Simulation summary

* amorphous-phase Ga2O3, O atom (neighbours Ga at 1.85 Å (which has 4 O), Ga at 1.88 Å (4 O), Ga at 1.92 Å (5 O)), defect-free, melt-quenched sample 8, broadened by 1 eV, energy scale aligned to the experimental peak of ZnO: r2SCAN with a full core hole (remark: such values missed their lab check; a learned potential made the glass) oxygen K-edge XAS onset (0.25 Mb cross-section threshold) 533.15 eV, O K-edge absorption centroid position in the 528–548 eV window 538.74 eV, O K-edge NEXAFS peak position (1st of 4) 535.0 eV, photon energy of O K-edge absorption peak 2 of 4 536.3 eV, O K-edge photoabsorption peak location (no. 3 of 4) 538.1 eV, oxygen K-edge absorption peak energy (4th of 4 peaks) 547.0 eV
* gallium zinc oxide (amorphous, 1 Ga per 5 Zn), O atom (neighbours Ga at 1.88 Å (which has 4 O), Zn at 1.97 Å (4 O), Zn at 2.01 Å (3 O), Zn at 2.03 Å (4 O); 3.19 Å from the defect) at an O vacancy (charge +2; the missing O was bonded to 2 Ga and 1 Zn; nearest metals Zn at 2.3 Å, Ga at 2.9 Å, Ga at 2.9 Å, Zn at 3.0 Å and Zn at 3.2 Å), broadened by 1 eV, energy scale aligned to the experimental peak of ZnO: LAK with a full core hole on r2SCAN geometries (remark: such values missed their lab check; a learned potential made the glass; includes a lasting rearrangement of the glass) oxygen K-edge XAS onset (0.25 Mb cross-section threshold) 532.21 eV, O K-edge absorption centroid position in the 528–548 eV window 538.69 eV, O K-edge NEXAFS peak position (1st of 3) 533.8 eV, photon energy of O K-edge absorption peak 2 of 3 538.3 eV, O K-edge photoabsorption peak location (no. 3 of 3) 540.7 eV
* indium gallium oxide (amorphous, 2 In per 1 Ga), O atom (neighbours Ga at 1.91 Å (which has 4 O), In at 2.12 Å (5 O), In at 2.21 Å (5 O), In at 2.31 Å (6 O); 2.32 Å from the defect) at an O vacancy (charge 0; the missing O was bonded to 4 In; nearest metals In at 1.7 Å, In at 1.9 Å, In at 2.3 Å, In at 2.4 Å and Ga at 3.5 Å), broadened by 1 eV, energy scale aligned to the experimental peak of ZnO: r2SCAN with a full core hole (remark: such values missed their lab check; a learned potential made the glass; it may ionize in a larger cell) oxygen K-edge XAS onset (0.25 Mb cross-section threshold) 531.58 eV, O K-edge absorption centroid position in the 528–548 eV window 538.58 eV, O K-edge NEXAFS peak position (1st of 2) 534.5 eV, photon energy of O K-edge absorption peak 2 of 2 539.7 eV
* In-Ga-Zn oxide (amorphous, 2:1:1 metal atomic ratio), O atom (of a hydroxyl; neighbours In at 2.13 Å (which has 4 O), In at 2.39 Å (6 O), In at 2.57 Å (6 O); H at 0.968 Å; 0.97 Å from the defect) at interstitial H (charge +1; as a hydroxyl; nearest metals In at 2.6 Å, In at 2.8 Å, In at 2.8 Å, In at 3.0 Å and Ga at 3.1 Å), broadened by 1 eV, energy scale aligned to the experimental peak of ZnO: r2SCAN with half a core hole (remark: such values missed their lab check; a learned potential made the glass) oxygen K-edge XAS onset (0.25 Mb cross-section threshold) 533.10 eV, O K-edge absorption centroid position in the 528–548 eV window 539.41 eV, O K-edge NEXAFS peak position (1st of 3) 535.7 eV, photon energy of O K-edge absorption peak 2 of 3 537.5 eV, O K-edge photoabsorption peak location (no. 3 of 3) 541.2 eV
* reduced-density amorphous InGaZnO4 (ρ = 5.24 g cm⁻³), O atom (neighbours Zn at 1.98 Å (which has 4 O), In at 2.15 Å (4 O), In at 2.20 Å (5 O), In at 2.42 Å (6 O)), quench 5, defect-free, rearranged to lower energy, 1 eV broadening, energies calibrated to expt. ZnO peak: r2SCAN with half a core hole (remark: such values missed their lab check; a learned potential made the glass) oxygen K-edge XAS onset (0.25 Mb cross-section threshold) 531.10 eV, O K-edge absorption centroid position in the 528–548 eV window 538.32 eV, O K-edge NEXAFS peak position (1st of 3) 532.6 eV, photon energy of O K-edge absorption peak 2 of 3 537.0 eV, O K-edge photoabsorption peak location (no. 3 of 3) 542.7 eV
* indium zinc oxide (amorphous, 1 In per 2 Zn), O atom (neighbours Zn at 2.05 Å (which has 4 O), Zn at 2.07 Å (4 O), Zn at 2.07 Å (5 O), In at 2.16 Å (5 O)), defect-free, melt-quenched sample 6, broadened by 1 eV, energy scale aligned to the experimental peak of ZnO: LAK with a full core hole on r2SCAN geometries (remark: such values missed their lab check; a learned potential made the glass) oxygen K-edge XAS onset (0.25 Mb cross-section threshold) 531.36 eV, O K-edge absorption centroid position in the 528–548 eV window 538.43 eV, O K-edge NEXAFS peak position (1st of 4) 533.0 eV, photon energy of O K-edge absorption peak 2 of 4 534.5 eV, O K-edge photoabsorption peak location (no. 3 of 4) 536.5 eV, oxygen K-edge absorption peak energy (4th of 4 peaks) 543.3 eV
* gallium zinc oxide (amorphous, 2 Ga per 1 Zn), O atom (neighbours Ga at 1.86 Å (which has 4 O), Zn at 2.03 Å (4 O), Zn at 2.05 Å (4 O), Zn at 2.11 Å (5 O)), defect-free, melt-quenched sample 5, broadened by 1 eV, energy scale aligned to the experimental peak of ZnO: r2SCAN with a full core hole (remark: such values missed their lab check; a learned potential made the glass) oxygen K-edge XAS onset (0.25 Mb cross-section threshold) 532.43 eV, O K-edge absorption centroid position in the 528–548 eV window 538.69 eV, O K-edge NEXAFS peak position (1st of 3) 534.9 eV, photon energy of O K-edge absorption peak 2 of 3 538.3 eV, O K-edge photoabsorption peak location (no. 3 of 3) 543.1 eV
* In-Ga-Zn oxide (amorphous, 10:1:1 metal atomic ratio), O atom (neighbours In at 2.12 Å (which has 6 O), In at 2.15 Å (5 O), In at 2.20 Å (6 O), In at 2.27 Å (5 O)), defect-free, melt-quenched sample 7, broadened by 1 eV, energy scale aligned to the experimental peak of ZnO: r2SCAN with half a core hole (remark: such values missed their lab check; a learned potential made the glass) oxygen K-edge XAS onset (0.25 Mb cross-section threshold) 531.77 eV, O K-edge absorption centroid position in the 528–548 eV window 538.24 eV, O K-edge NEXAFS peak position (1st of 2) 533.9 eV, photon energy of O K-edge absorption peak 2 of 2 538.7 eV
* In-Ga-Zn oxide (amorphous, 1:4:1 metal atomic ratio), O atom (neighbours Ga at 1.79 Å (which has 4 O), Ga at 1.88 Å (5 O), Ga at 2.21 Å (5 O); 3.57 Å from the defect) at an O vacancy (charge +2; the missing O was bonded to 1 In, 2 Ga and 1 Zn; nearest metals In at 2.4 Å, Ga at 2.5 Å, Zn at 2.7 Å, Ga at 2.8 Å and Zn at 3.2 Å), broadened by 1 eV, energy scale aligned to the experimental peak of ZnO: r2SCAN with half a core hole (remark: such values missed their lab check; a learned potential made the glass; includes a lasting rearrangement of the glass) oxygen K-edge XAS onset (0.25 Mb cross-section threshold) 532.21 eV, O K-edge absorption centroid position in the 528–548 eV window 539.01 eV, O K-edge NEXAFS peak position (1st of 4) 534.3 eV, photon energy of O K-edge absorption peak 2 of 4 538.5 eV, O K-edge photoabsorption peak location (no. 3 of 4) 542.0 eV, oxygen K-edge absorption peak energy (4th of 4 peaks) 547.1 eV
* amorphous In-Ga oxide (In:Ga = 1:2), O atom (neighbours Ga at 1.91 Å (which has 5 O), In at 2.07 Å (5 O), In at 2.15 Å (7 O)), defect-free, quenched sample 3, 1 eV broadening, energy scale calibrated to ZnO's measured peak: LAK with a full core hole on r2SCAN geometries (remark: such values missed their lab check; a learned potential made the glass) oxygen K-edge XAS onset (0.25 Mb cross-section threshold) 531.77 eV, O K-edge absorption centroid position in the 528–548 eV window 538.69 eV, O K-edge NEXAFS peak position (1st of 3) 533.4 eV, photon energy of O K-edge absorption peak 2 of 3 536.3 eV, O K-edge photoabsorption peak location (no. 3 of 3) 538.2 eV
* gallium zinc oxide (amorphous, 1 Ga per 2 Zn), O atom (neighbours Zn at 1.85 Å (which has 3 O), Ga at 1.87 Å (4 O), Ga at 1.91 Å (4 O); 1.99 Å from the defect) at an O vacancy (charge +2; the missing O was bonded to 1 Ga and 2 Zn; nearest metals Zn at 1.8 Å, Ga at 1.9 Å, Zn at 2.2 Å, Ga at 3.1 Å and Zn at 3.4 Å), broadened by 1 eV, energy scale aligned to the experimental peak of ZnO: r2SCAN with half a core hole (remark: such values missed their lab check; a learned potential made the glass; includes a lasting rearrangement of the glass) oxygen K-edge XAS onset (0.25 Mb cross-section threshold) 532.23 eV, O K-edge absorption centroid position in the 528–548 eV window 539.22 eV, O K-edge NEXAFS peak position (1st of 2) 533.7 eV, photon energy of O K-edge absorption peak 2 of 2 537.5 eV
* amorphous Ga-Zn oxide (Ga:Zn = 5:1), O atom (neighbours Ga at 1.95 Å (which has 5 O), Ga at 1.97 Å (5 O), Ga at 2.09 Å (5 O), Zn at 2.21 Å (5 O)), defect-free, quenched sample 1, 1 eV broadening, energy scale calibrated to ZnO's measured peak: r2SCAN with half a core hole (remark: such values missed their lab check; a learned potential made the glass) oxygen K-edge XAS onset (0.25 Mb cross-section threshold) 532.50 eV, O K-edge absorption centroid position in the 528–548 eV window 539.17 eV, O K-edge NEXAFS peak position (1st of 3) 535.2 eV, photon energy of O K-edge absorption peak 2 of 3 540.0 eV, O K-edge photoabsorption peak location (no. 3 of 3) 542.0 eV
* amorphous In-Ga oxide (In:Ga = 1:5), O atom (neighbours Ga at 1.83 Å (which has 4 O), Ga at 1.88 Å (4 O), Ga at 2.14 Å (5 O)), defect-free, quenched sample 2, 1 eV broadening, energy scale calibrated to ZnO's measured peak: LAK with a full core hole on r2SCAN geometries (remark: such values missed their lab check; a learned potential made the glass) oxygen K-edge XAS onset (0.25 Mb cross-section threshold) 532.36 eV, O K-edge absorption centroid position in the 528–548 eV window 538.51 eV, O K-edge NEXAFS peak position (1st of 2) 535.0 eV, photon energy of O K-edge absorption peak 2 of 2 538.9 eV
* indium gallium oxide (amorphous, 3 In per 1 Ga), O atom (neighbours Ga at 1.95 Å (which has 6 O), In at 2.00 Å (4 O), In at 2.08 Å (5 O)), defect-free, melt-quenched sample 5, broadened by 1 eV, energy scale aligned to the experimental peak of ZnO: LAK with a full core hole on r2SCAN geometries (remark: such values missed their lab check; a learned potential made the glass) oxygen K-edge XAS onset (0.25 Mb cross-section threshold) 531.13 eV, O K-edge absorption centroid position in the 528–548 eV window 538.56 eV, O K-edge NEXAFS peak position (1st of 5) 532.4 eV, photon energy of O K-edge absorption peak 2 of 5 535.1 eV, O K-edge photoabsorption peak location (no. 3 of 5) 538.4 eV, oxygen K-edge absorption peak energy (4th of 5 peaks) 540.5 eV
* indium zinc oxide (amorphous, 1 In per 3 Zn), O atom (of a hydroxyl; neighbours Zn at 1.94 Å (which has 4 O), In at 2.06 Å (6 O); H at 0.999 Å; 1.0 Å from the defect) at interstitial H (charge +1; as a hydroxyl; nearest metals Zn at 2.3 Å, Zn at 2.5 Å, In at 2.6 Å, In at 2.9 Å and Zn at 2.9 Å), broadened by 1 eV, energy scale aligned to the experimental peak of ZnO: LAK with a full core hole on r2SCAN geometries (remark: such values missed their lab check; a learned potential made the glass; includes a lasting rearrangement of the glass) oxygen K-edge XAS onset (0.25 Mb cross-section threshold) 533.22 eV, O K-edge absorption centroid position in the 528–548 eV window 539.61 eV, O K-edge NEXAFS peak position (1st of 2) 537.1 eV, photon energy of O K-edge absorption peak 2 of 2 539.0 eV
* amorphous In-Ga-Zn oxide (In:Ga:Zn = 2:1:2), O atom (neighbours Ga at 1.84 Å (which has 4 O), Ga at 1.85 Å (4 O), Zn at 1.98 Å (4 O)), defect-free, quenched sample 7, 1 eV broadening, energy scale calibrated to ZnO's measured peak: LAK with a full core hole on r2SCAN geometries (remark: such values missed their lab check; a learned potential made the glass) oxygen K-edge XAS onset (0.25 Mb cross-section threshold) 532.65 eV, O K-edge absorption centroid position in the 528–548 eV window 538.58 eV, O K-edge NEXAFS peak position (1st of 2) 535.5 eV, photon energy of O K-edge absorption peak 2 of 2 538.5 eV
* indium zinc oxide (amorphous, 1 In per 1 Zn), O atom (neighbours In at 2.15 Å (which has 6 O), In at 2.15 Å (5 O), Zn at 2.19 Å (4 O), In at 2.20 Å (5 O)), defect-free, melt-quenched sample 6, broadened by 1 eV, energy scale aligned to the experimental peak of ZnO: r2SCAN with a full core hole (remark: such values missed their lab check; a learned potential made the glass) oxygen K-edge XAS onset (0.25 Mb cross-section threshold) 531.02 eV, O K-edge absorption centroid position in the 528–548 eV window 538.08 eV, O K-edge NEXAFS peak position (1st of 2) 532.9 eV, photon energy of O K-edge absorption peak 2 of 2 538.3 eV
* In-Ga-Zn oxide (amorphous, 5:1:6 metal atomic ratio), O atom (neighbours Ga at 1.81 Å (which has 4 O), Zn at 2.13 Å (4 O), In at 2.18 Å (6 O), In at 2.30 Å (6 O)), quench 7, defect-free, rearranged to lower energy, 1 eV broadening, energies calibrated to expt. ZnO peak: r2SCAN with half a core hole (remark: such values missed their lab check; a learned potential made the glass) oxygen K-edge XAS onset (0.25 Mb cross-section threshold) 532.23 eV, O K-edge absorption centroid position in the 528–548 eV window 538.82 eV, O K-edge NEXAFS peak position (1st of 2) 534.4 eV, photon energy of O K-edge absorption peak 2 of 2 541.2 eV
* In-Ga-Zn oxide (amorphous, 1:2:1 metal atomic ratio), O atom (neighbours Ga at 1.80 Å (which has 4 O), In at 2.09 Å (5 O), In at 2.25 Å (6 O)), defect-free, melt-quenched sample 7, broadened by 1 eV, energy scale aligned to the experimental peak of ZnO: r2SCAN with a full core hole (remark: such values missed their lab check; a learned potential made the glass) oxygen K-edge XAS onset (0.25 Mb cross-section threshold) 531.86 eV, O K-edge absorption centroid position in the 528–548 eV window 538.08 eV, O K-edge NEXAFS peak position (1st of 3) 533.2 eV, photon energy of O K-edge absorption peak 2 of 3 536.2 eV, O K-edge photoabsorption peak location (no. 3 of 3) 543.8 eV
* In-Ga-Zn oxide (amorphous, 3:2:1 metal atomic ratio), O atom (neighbours Zn at 1.94 Å (which has 4 O), In at 2.09 Å (5 O), In at 2.10 Å (5 O)), defect-free, melt-quenched sample 2, broadened by 1 eV, energy scale aligned to the experimental peak of ZnO: LAK with a full core hole on r2SCAN geometries (remark: such values missed their lab check; a learned potential made the glass) oxygen K-edge XAS onset (0.25 Mb cross-section threshold) 531.31 eV, O K-edge absorption centroid position in the 528–548 eV window 538.15 eV, O K-edge NEXAFS peak position (1st of 3) 533.2 eV, photon energy of O K-edge absorption peak 2 of 3 538.0 eV, O K-edge photoabsorption peak location (no. 3 of 3) 544.6 eV
* In-Ga-Zn oxide (amorphous, 3:1:1 metal atomic ratio), mean spectrum of 8 random O atoms, defect-free, melt-quenched sample 8, broadened by 1 eV, energy scale aligned to the experimental peak of ZnO: r2SCAN with half a core hole (remark: such values missed their lab check; a learned potential made the glass) oxygen K-edge XAS onset (0.25 Mb cross-section threshold) 531.56 eV, O K-edge absorption centroid position in the 528–548 eV window 538.59 eV, O K-edge NEXAFS peak position (1st of 2) 534.9 eV, photon energy of O K-edge absorption peak 2 of 2 537.8 eV
* In-Ga-Zn oxide (amorphous, 2:3:1 metal atomic ratio), O atom (neighbours Ga at 1.87 Å (which has 4 O), Ga at 1.88 Å (4 O), Ga at 1.92 Å (4 O); 2.9 Å from the defect) at an O vacancy (charge 0; the missing O was bonded to 1 In and 2 Ga; nearest metals Ga at 1.6 Å, In at 1.7 Å, Ga at 2.8 Å, Ga at 3.2 Å and Ga at 3.6 Å), broadened by 1 eV, energy scale aligned to the experimental peak of ZnO: r2SCAN with a full core hole (remark: such values missed their lab check; a learned potential made the glass; includes a lasting rearrangement of the glass) oxygen K-edge XAS onset (0.25 Mb cross-section threshold) 533.31 eV, O K-edge absorption centroid position in the 528–548 eV window 538.52 eV, O K-edge NEXAFS peak position (1st of 2) 535.5 eV, photon energy of O K-edge absorption peak 2 of 2 537.8 eV
* indium zinc oxide (amorphous, 1 In per 5 Zn), O atom (neighbours Zn at 1.90 Å (which has 4 O), Zn at 1.92 Å (4 O), Zn at 1.96 Å (4 O), In at 2.22 Å (5 O)), defect-free, melt-quenched sample 1, broadened by 1 eV, energy scale aligned to the experimental peak of ZnO: r2SCAN with a full core hole (remark: such values missed their lab check; a learned potential made the glass) oxygen K-edge XAS onset (0.25 Mb cross-section threshold) 532.37 eV, O K-edge absorption centroid position in the 528–548 eV window 538.61 eV, photon energy at the only peak of the oxygen K-edge X-ray absorption spectrum 534.3 eV
* gallium zinc oxide (amorphous, 1 Ga per 1 Zn), O atom (neighbours Ga at 1.81 Å (which has 4 O), Ga at 1.83 Å (4 O), Zn at 2.04 Å (4 O); 2.28 Å from the defect) at an O vacancy (charge +2; the missing O was bonded to 1 Ga and 3 Zn; nearest metals Zn at 2.0 Å, Zn at 2.3 Å, Zn at 2.5 Å, Ga at 3.2 Å and Ga at 3.2 Å), broadened by 1 eV, energy scale aligned to the experimental peak of ZnO: r2SCAN with a full core hole (remark: such values missed their lab check; a learned potential made the glass; includes a lasting rearrangement of the glass) oxygen K-edge XAS onset (0.25 Mb cross-section threshold) 532.27 eV, O K-edge absorption centroid position in the 528–548 eV window 538.91 eV, O K-edge NEXAFS peak position (1st of 5) 533.8 eV, photon energy of O K-edge absorption peak 2 of 5 536.2 eV, O K-edge photoabsorption peak location (no. 3 of 5) 538.6 eV, oxygen K-edge absorption peak energy (4th of 5 peaks) 540.7 eV